boron oxyfluoride (BOF) (P21/c, No. 14) by r2SCAN+D4 → formation energy -2.75 eV per atom; vs expt.: B3O3F3 (phase not stated): formation enthalpy = -2454 kJ/mol, or -2.826 eV/atom (298.15 K, solution calorimetry)
CaZrNi4 (F-43m) by r²SCAN → formation energy -0.22 eV per atom
As2CsIr2 (I4/mmm, No. 139) by r2SCAN+rVV10 → formation energy -0.55 eV per atom
AsCuOTh (P4/nmm, No. 129) by r²SCAN → formation energy -2.11 eV per atom